First-principles data

Formula	System	Theory	Remark	Shortest nonbonded C···Al distance between adsorbate C and surface Al [Å]	Maximum adsorption-induced C–H bond length change [Å]
CH<sub>4</sub>/a-Al<sub>2</sub>O<sub>3</sub> (7.2 F nm⁻²)	undissociated, 0.90 molecules/nm²	r²SCAN+rVV10	one small patch, and a learned potential made the glass; the surface is metastable, as it has a lower form	2.79	0.006